Computed values

## TiCrN2 (P4/mmm)
DFT-LDA results
density of states within about 0.4 eV of the Fermi level: 0.598 states/eV per atom
spin polarisation near the Fermi level: 25.86 %
largest spin moment on one atom: 2.100 μB

## TiTa2NbO8 (No. 12)
BLYP results
density of states within about 0.4 eV of the Fermi level: 0.552 states/eV per atom

## CoZnO2 (No. 8)
GGA-PBE results
density of states within about 0.4 eV of the Fermi level: 0.429 states/eV per atom
spin polarisation near the Fermi level: -92.97 %
largest spin moment on one atom: 2.356 μB

## Hf2NbTiO8 (No. 111), +1.6% uniaxial strain along [001]
GGA-PBE results
remark: doubtful
density of states within about 0.4 eV of the Fermi level: 0.203 states/eV per atom
spin polarisation near the Fermi level: 48.68 %

## RuNi3Si8 (No. 123)
GGA-PBEsol results
density of states within about 0.4 eV of the Fermi level: 0.258 states/eV per atom

## Zr5Se6Te4 (P3m1)
GGA-PBE results
density of states within about 0.4 eV of the Fermi level: 0.244 states/eV per atom

## Pd2PtCo3O6 (C2/m)
PW91 results
density of states within about 0.4 eV of the Fermi level: 0.367 states/eV per atom

## Nb3HfO8 (No. 65)
GGA-PBE results
density of states within about 0.4 eV of the Fermi level: 0.528 states/eV per atom

## Hf3ZrN2 (No. 9)
GGA-PBEsol results
density of states within about 0.4 eV of the Fermi level: 0.441 states/eV per atom

## NbMoAl10 (No. 148)
GGA-PBEsol results
density of states within about 0.4 eV of the Fermi level: 0.223 states/eV per atom

## Sn2Si5 (No. 160), on the lattice of Ge2Si5
r2SCAN+rVV10 results
density of states within about 0.4 eV of the Fermi level: 0.146 states/eV per atom

## Ag5In3Bi4 (No. 25)
GGA-PBE results
remark: doubtful: it relaxed to a cell whose proportions differ from the given one's by over 8%
density of states within about 0.4 eV of the Fermi level: 0.382 states/eV per atom